Computed values

non-crystalline In–Ga–Zn oxide with [In]:[Ga]:[Zn] = 5:1:6, In atom (neighbours O at 2.12, 2.17, 2.18 and 2.20 Å; H at 1.86 Å; nearest metal Zn at 3.17 Å; 1.86 Å from the defect) at an O vacancy with one H 2.0 Å away (charge -1; as H on metal; the missing O was bonded to 1 In, 1 Ga and 1 Zn; the metals nearest to the vacant site are Zn at 1.6 Å, Ga at 1.7 Å, In at 2.3 Å, Zn at 3.4 Å and In at 3.4 Å) by r²SCAN ΔSCF (remark: not checked against measurements; a learned potential made the glass; it may ionize in a larger cell; metals trap two of the electrons, and in HSE06 such forms are almost never as stable as charge +1; without the cell's charged background, about 0.2 eV higher per unit of positive charge) -> In 3d BE shift vs. mean In BE of the defect-free film -0.04 eV
transition state of the gas-phase protolysis Ni(Me-amd)2 + N2H4 → Ni(Me-amd)(NH2NH) + HMe-amd, singlet path; HMe-amd: N,N'-dimethylacetamidine, Me-amd: N,N'-dimethylacetamidinate by ωB97X-D3(BJ) -> magnitude of the imaginary vibrational frequency 972 cm⁻¹, Hirshfeld fragment charge (first reactant) 0.00 e
Cl on O's site in amorphous In-Ga-Zn oxide (In:Ga:Zn = 3:2:1), at an O site originally bonded to Ga at 1.88 Å, Ga at 1.89 Å, In at 2.25 Å, In at 2.29 Å by hybrid DFT (HSE06) (remark: a learned potential made the glass; not checked against measurements; one site in one model; includes a lasting rearrangement of the glass) -> Fermi level, counted upwards from the conduction band minimum, at which the ion takes two electrons and parts into a neutral O vacancy and a distant ion (charge +1) 0.73 eV
clean Si(001)-2×1, strained by +1.5% in its plane, neutral P atom on Si's site, 2.44 nm² cell by HSE06-D3(BJ)//r²SCAN+rVV10 (remark: its k-points omit Γ, so the gap may be too wide; the reference's carrier lies at the surface, so it depends on that one's depth) -> computed gap of the thin slab including surface states, with P in the top atomic layer 0.79 eV, highest occupied level of the slab with P in the top atomic layer, relative to vacuum -5.41 eV, E_LUMO − E_vac of the slab with P in the topmost atomic layer -4.62 eV